platinum(001) in contact with quartz-structured silica(0001) | r2SCAN+rVV10 (remark: this method failed a lab check: a work of adhesion's change between two substrates) | W_sep: 0.38 J m-2 | work of adhesion Wad (at most 2γ_metal): 0.38 J m-2 | Young's contact angle: 148 °